Simulation summary

pristine Cu(110), ordered monolayer of the thiol C8H18S (R-SH → RS* + ½ H2, R = octyl), molecular coverage 4.46 nm⁻², 2 per periodic cell by BEEF-vdW on rev-vdW-DF2 geometries (remark: not checked against measurements) -> work function Φ of the uncoated substrate 4.65 eV
single In adatom on the Al(110) surface by transition-state theory on RPBE with r2SCAN+rVV10's prefactor (remark: the same calculation in r2SCAN+rVV10 missed its lab check on barriers) -> surface-diffusion hop rate per path, second-lowest-barrier direction, 25 °C 3200 s⁻¹, surface-diffusion hop rate per path, second-lowest-barrier direction, 100 °C 180000 s⁻¹, surface-diffusion hop rate per path, second-lowest-barrier direction, 250 °C 1.8e+07 s⁻¹, surface-diffusion hop rate per path, second-lowest-barrier direction, 400 °C 2.3e+08 s⁻¹
hydroxylated (-111) face of monoclinic-phase ZrO2 bearing 4.5 bridging OH groups per square nanometer, N atom (in C4H11N2Zr; bonded to 2 C and Zr, and to Zr of the surface) of the adsorbed product of the step O-Zr(NMe2)3* → O-Zr(NMe2)(NMeCH2)* + HNMe2 (earlier: Zr(NMe2)4 binds at O-H and loses NMe2 as HNMe2), at a coverage of 0.75/nm² by HSE06 ΔSCF on r2SCAN+rVV10 geometries (remark: not checked against measurements; the product may have lower forms) -> N 1s XPS chemical shift referenced to nitrogen bonded to 2 C and Zr in gaseous tetrakis(dimethylamido)zirconium(IV) -0.19 eV
TiAl3 [I4/mmm], Sc migration by the vacancy mechanism, on Al's site, paired with a vacancy of Al, rich limits set by the pure elements or spontaneous vacancies, ignoring other compounds by RPBE on r2SCAN geometries (remark: the same calculation in r2SCAN missed its lab check; an upper bound; diffusion in real samples may be far faster) -> diffusion activation energy at the equilibrium vacancy concentration under Ti-rich conditions 2.72 eV, diffusion activation energy at the equilibrium vacancy concentration under Al-rich conditions 3.24 eV
amorphous HfF4 model, ligand transfer F* + Al(C2H5)3 → C2H5* + AlF(C2H5)2, which hands C2H5 to a top Hf atom (originally bonded to 6 F), A = 1.39 nm² per surface cell by RPBE//r2SCAN+rVV10 (remark: not checked against measurements; one site of one small amorphous model) -> E_ads of the reactant prior to reaction (more negative = stronger binding) 0.16 eV, energy change of reaction, separated reactants to products after desorption 0.33 eV, reaction energy to the adsorbed products, referenced to the separated reactants, excluding desorption -0.26 eV, E_des(product) 0.59 eV
zirconium boride (ZrB2) [P6/mmm], Y(Zr) defect, Δμi ≤ 0 and vacancy E_f ≥ 0 as the only bounds on the rich limits, no limits from other compounds by r2SCAN meta-GGA (remark: not checked against measurements; may not be converged with the cell's size) -> Y impurity formation energy in the Zr-rich limit, referenced to bulk Y 1.17 eV, Y impurity formation energy in the B-rich limit, referenced to bulk Y -2.03 eV
Si(100)-(2×1), with one NH2 and one H on each dimer, and every NH2 on the same side of the row, F atom (in F4S, which has no bond to the surface; bonded to S; one of 2 alike) of reacted SF6 (split into F4S (with no bond to the surface) and 2 × F (on Si)), coverage 0.85 per nm² by PBEsol ΔSCF on r2SCAN+rVV10 geometries (remark: its lab check passed, but had no case like this; other products may be lower; less sure, as electrons probably drifted into a level that the hole pulls down) -> EB(F 1s) (adsorbate-free surface E_vac = 0, calibrated to one experimental line) 692.22 eV
SiO2 (amorphous, OH coverage 4.1 nm⁻²), reaction (O)2Si(OEt)2* + H2O → (O)2Si(OH)(OEt)* + EtOH (co-reactant's ligand exchange; following O-H* + Si(OEt)4 → O-Si(OEt)3* + EtOH and then O-H* + O-Si(OEt)3* → (O)2Si(OEt)2* + EtOH; the grafted Si is bonded to two O of the surface), lateral cell size 1.45 nm² by HSE06-D3(BJ)//r2SCAN+rVV10 with a CCSD(T) cluster correction (remark: r2SCAN+rVV10 missed its lab check on barriers; one patch of a glass that a learned potential made) -> energy barrier relative to the adsorbed reactants 1.45 eV, E(TS) − E(separated reactants) 0.98 eV, reverse barrier from the adsorbed products 1.37 eV